Computed values

At the r²SCAN level, the Ni2CuO4 (100) surface (space group Fd-3m) shows a surface energy of 1.0 J/m2.